Calculated properties

1. ScMg$_{5}$ [#12]: r2SCAN meta-GGA Im ε$_{inter}$ at ħω = 0.5 eV 88, Im ε$_{inter}$ at ħω = 0.75 eV 70, Im ε$_{inter}$ at ħω = 1 eV 57, Im ε$_{inter}$ at ħω = 1.25 eV 46, Im ε$_{inter}$ at ħω = 1.5 eV 31, Im ε$_{inter}$ at ħω = 2 eV 21